Compound; Case; Functional; Remark; Result
clean Si0.5Ge0.5(001)-2×1, strained to the lattice of Si (−2.0%); reaction SiH2Cl2(g) → SiHCl2* + H* (dissociative adsorption) at the two atoms of one dimer (bare Ge and bare Ge), 2.36 nm² cell; transition-state theory on RPBE//r2SCAN+rVV10; "r2SCAN+rVV10 missed its lab check on barriers; one random arrangement of the alloy"; "log rate (base 10, s⁻¹ per free site) with the gas at 1 Torr as the initial state, at 400 °C -5.6; log rate (base 10, s⁻¹ per free site) with the gas at 1 Torr as the initial state, at 600 °C -3.9; log rate (base 10, s⁻¹ per free site) with the gas at 1 Torr as the initial state, at 800 °C -2.9; log rate (base 10, s⁻¹ per free site) with the gas at 1 Torr as the initial state, at 1000 °C -2.1"
amorphous SiO2 surface with an OH density of 4.1 nm⁻²; "etch step (*O)SiF3 + HF(g) → *OH + SiF4(g) (HF breaking the last Si-O back bond; once the site has reacted with 2 HF), at a site where one Si atom starts bonded to F at 1.56, F at 1.57, F at 1.57, O at 1.60 Å, 1.45 nm² cell"; transition-state theory on ωB97M-V//r2SCAN+rVV10; "r2SCAN+rVV10 missed its lab check on barriers; a lower path may exist; one patch of a glass that a learned potential made; one site of one small amorphous model; the surface is metastable, as it has a lower form"; "lg(r/s⁻¹) per free surface site at 25 °C, starting from the gas at a pressure of 1 Torr -11.4; lg(r/s⁻¹) per free surface site at 250 °C, starting from the gas at a pressure of 1 Torr -5.5; lg(r/s⁻¹) per free surface site at 600 °C, starting from the gas at a pressure of 1 Torr -2.3; common logarithm of the elementary-step rate constant in s⁻¹ at 25 °C, referenced to the adsorbed state -8.0; common logarithm of the elementary-step rate constant in s⁻¹ at 250 °C, referenced to the adsorbed state 0.7; common logarithm of the elementary-step rate constant in s⁻¹ at 600 °C, referenced to the adsorbed state 5.3"
chlorine-covered silicon (001) 2×1 surface; reaction SiH3(g) + Cl* → SiH3Cl(g) (abstraction by a radical) at a surface Si atom, 2.36 nm² cell; transition-state theory on HSE06-D3(BJ)//r2SCAN+rVV10 with a ωB97M-V cluster correction; "r2SCAN+rVV10 missed its lab check on barriers; a barrierless path may exist"; "log rate (base 10, s⁻¹ per free site) with the gas at 1 Torr as the initial state, at 400 °C 2.3; log rate (base 10, s⁻¹ per free site) with the gas at 1 Torr as the initial state, at 600 °C 2.7; log rate (base 10, s⁻¹ per free site) with the gas at 1 Torr as the initial state, at 800 °C 3.0; log rate (base 10, s⁻¹ per free site) with the gas at 1 Torr as the initial state, at 1000 °C 3.2"
chlorine-covered germanium (001) 2×1 surface; "reaction GeH4(g) + Cl* → H* + GeH3Cl(g) (exchange with a surface group; the two bonds swap partners) at a surface Ge atom, 2.56 nm² cell"; transition-state theory on HSE06-D3(BJ)//r2SCAN+rVV10; not checked against measurements; "log rate (base 10, s⁻¹ per free site) with the gas at 1 Torr as the initial state, at 300 °C -6.6; log rate (base 10, s⁻¹ per free site) with the gas at 1 Torr as the initial state, at 400 °C -5.1; log rate (base 10, s⁻¹ per free site) with the gas at 1 Torr as the initial state, at 500 °C -4.0; log k (base 10, s⁻¹) referenced to the adsorbed state, T = 300 °C 1.2"
β-phase Si3N4 (0001) surface functionalized with OH at 6.0 groups/nm² and NH at 6.0 groups/nm²; "etch step (*N)SiF3 + HCl(g) → *NH + SiClF3(g) (HCl breaking the last Si-N back bond; once the site has reacted with 2 HF), 1.50 nm² cell"; transition-state theory on HSE06-D3(BJ)//r2SCAN+rVV10 with a ωB97M-V cluster correction; "r2SCAN+rVV10 missed its lab check on barriers; the reference surface relaxed to a lower form; the surface is metastable, as it has a lower form"; "log10 of the rate of passage through the TS in s⁻¹ per free site from the gas-phase reactant at 1 Torr and 25 °C -10.6; log10 of the rate of passage through the TS in s⁻¹ per free site from the gas-phase reactant at 1 Torr and 250 °C -5.1; log10 of the rate of passage through the TS in s⁻¹ per free site from the gas-phase reactant at 1 Torr and 600 °C -2.1; decadic logarithm of the barrier-crossing rate constant in s⁻¹ from the adsorbed state at 25 °C -7.3; decadic logarithm of the barrier-crossing rate constant in s⁻¹ from the adsorbed state at 250 °C 1.0; decadic logarithm of the barrier-crossing rate constant in s⁻¹ from the adsorbed state at 600 °C 5.5"